First-principles data

crystal, functional, remark, result
rhombohedral MgPdF6(01-12) contacted by CuAl2-type FeSn2(110), r²SCAN+rVV10 with HSE06 band edges, this method failed a lab check: a barrier's change between two metals on one substrate, electron barrier 1.62 eV; hole barrier 2.62 eV
In0.125Ga0.875N/Al0.1875Ga0.8125N on GaN(0001), HSE06+SOC, -, electron barrier from the first layer into the second 0.551 eV; calculated first layer's gap 2.75 eV; calculated second layer's gap 3.57 eV